According to r²SCAN, the Pd-Zn-Al compound Pd6Zn5Al in Immm, orthorhombic has an electric field gradient V_zz at Al of -0.95 ×10²¹ V/m², an aluminum electric field gradient (EFG) asymmetry parameter of 0.10, an Al quadrupolar coupling magnitude of 3.36 MHz and a frequency of the uppermost Al NQR line of 1.01 MHz.
At the r2SCAN+U level, the francium chromium fluoride Fr2CrF5 in P4/mmm, tetragonal shows an electric field gradient V_zz at Fr of 21.6 ×10²¹ V/m², a francium electric field gradient (EFG) asymmetry parameter of 0.91, an electric field gradient V_zz at Cr of 7.14 ×10²¹ V/m², a chromium electric field gradient (EFG) asymmetry parameter of 0.00, a Cr quadrupolar coupling magnitude of 25.9 MHz and a frequency of the uppermost Cr NQR line of 13.0 MHz.
According to r²SCAN, the tantalum niobium silicide TaNb2Si2 in P4/mbm, tetragonal has an electric field gradient V_zz at Ta of -0.83 ×10²¹ V/m², a tantalum electric field gradient (EFG) asymmetry parameter of 0.00, a Ta quadrupolar coupling magnitude of 63.3 MHz, a frequency of the uppermost Ta NQR line of 13.6 MHz, an electric field gradient V_zz at Nb of -2.60 ×10²¹ V/m² and a niobium electric field gradient (EFG) asymmetry parameter of 0.31.
According to r2SCAN+rVV10, NbP2NCl12 in C2/c has an electric field gradient V_zz at Nb of 1.40 ×10²¹ V/m², a niobium electric field gradient (EFG) asymmetry parameter of 0.85, a Nb quadrupolar coupling magnitude of 10.9 MHz, a frequency of the uppermost Nb NQR line of 1.70 MHz, an electric field gradient V_zz at P of -4.69 ×10²¹ V/m² and a phosphorus electric field gradient (EFG) asymmetry parameter of 0.11.
According to r²SCAN, Y2Ti2Ge2N in I4/mmm, tetragonal has an electric field gradient V_zz at Y of -2.66 ×10²¹ V/m², an yttrium electric field gradient (EFG) asymmetry parameter of 0.00, an electric field gradient V_zz at Ti of -8.59 ×10²¹ V/m², a titanium electric field gradient (EFG) asymmetry parameter of 0.25, a Ti quadrupolar coupling magnitude of 51.3 MHz and a frequency of the uppermost Ti NQR line of 10.9 MHz.
At the r²SCAN level, the Ba-Ni-Sn compound BaNi5Sn2 in Immm, orthorhombic shows an electric field gradient V_zz at Ba of -4.75 ×10²¹ V/m², a barium electric field gradient (EFG) asymmetry parameter of 0.29, a Ba quadrupolar coupling magnitude of 27.1 MHz, a frequency of the uppermost Ba NQR line of 13.8 MHz, an electric field gradient V_zz at Sn of -14.0 ×10²¹ V/m² and a tin electric field gradient (EFG) asymmetry parameter of 0.41.
According to r²SCAN, NiPd5As4 in C2/m has an electric field gradient V_zz at Ni of 0.72 ×10²¹ V/m², a nickel electric field gradient (EFG) asymmetry parameter of 0.39, a Ni quadrupolar coupling magnitude of 2.80 MHz and a frequency of the uppermost Ni NQR line of 1.44 MHz.
At the r²SCAN level, the Fe-Rh-Ga compound FeRh5Ga2 in I4/mmm, tetragonal shows an electric field gradient V_zz at Fe of -0.91 ×10²¹ V/m², an iron electric field gradient (EFG) asymmetry parameter of 0.00, an electric field gradient V_zz at Ga of -3.21 ×10²¹ V/m², a gallium electric field gradient (EFG) asymmetry parameter of 0.00, a Ga quadrupolar coupling magnitude of 13.3 MHz and a frequency of the uppermost Ga NQR line of 6.64 MHz.
According to r2SCAN+rVV10, Ra2GaGeN in P21/m, monoclinic has an electric field gradient V_zz at Ga of 15.1 ×10²¹ V/m², a gallium electric field gradient (EFG) asymmetry parameter of 0.64, a Ga quadrupolar coupling magnitude of 62.4 MHz, a frequency of the uppermost Ga NQR line of 33.3 MHz, an electric field gradient V_zz at Ge of 4.97 ×10²¹ V/m² and a germanium electric field gradient (EFG) asymmetry parameter of 0.36.
At the r²SCAN level, Pr3Cu4Sn4 in Immm shows an electric field gradient V_zz at Cu of -1.70 ×10²¹ V/m², a copper electric field gradient (EFG) asymmetry parameter of 0.66, a Cu quadrupolar coupling magnitude of 9.06 MHz and a frequency of the uppermost Cu NQR line of 4.85 MHz.
According to r2SCAN+rVV10, the rubidium thallium hafnium bromide RbTlHfBr6 in P-31c, trigonal has an electric field gradient V_zz at Hf of 0.23 ×10²¹ V/m², a hafnium electric field gradient (EFG) asymmetry parameter of 0.00, a Hf quadrupolar coupling magnitude of 18.6 MHz, a frequency of the uppermost Hf NQR line of 3.99 MHz, an electric field gradient V_zz at Br of 14.4 ×10²¹ V/m² and a bromine electric field gradient (EFG) asymmetry parameter of 0.49.
According to r2SCAN+rVV10, the lithium calcium bismuth antimonide Li3Ca3Bi2Sb in P-62m, hexagonal has an electric field gradient V_zz at Li of 0.028 ×10²¹ V/m², a lithium electric field gradient (EFG) asymmetry parameter of 0.83, a Li quadrupolar coupling magnitude of 0.027 MHz, a frequency of the uppermost Li NQR line of 0.015 MHz, an electric field gradient V_zz at Ca of 1.72 ×10²¹ V/m² and a calcium electric field gradient (EFG) asymmetry parameter of 0.14.